Simulation summary

* Li4PdGeO6 in C2: r2SCAN+SOC SOC-induced valence-band spin splitting 12 meV, coefficient α of the SOC-induced valence-band spin splitting 0.08 eV Å, SOC-induced conduction-band spin splitting 7 meV
* monoclinic CsNbO3 in P21/c, #14: r2SCAN+SOC SOC-induced valence-band spin splitting 0.00 meV, coefficient α of the SOC-induced valence-band spin splitting 0.00 eV Å, SOC-induced conduction-band spin splitting 0.00 meV, conduction-band spin-splitting coefficient α 0.00 eV Å
* LiLaGeO4 in Pbcn: r2SCAN+SOC SOC-induced valence-band spin splitting 0.00 meV, coefficient α of the SOC-induced valence-band spin splitting 0.00 eV Å, SOC-induced conduction-band spin splitting 0.00 meV, conduction-band spin-splitting coefficient α 0.00 eV Å
* tetragonal TlInTe2 in I4/mcm: r2SCAN+SOC SOC-induced valence-band spin splitting 0.00 meV, coefficient α of the SOC-induced valence-band spin splitting 0.00 eV Å, SOC-induced conduction-band spin splitting 0.00 meV, conduction-band spin-splitting coefficient α 0.00 eV Å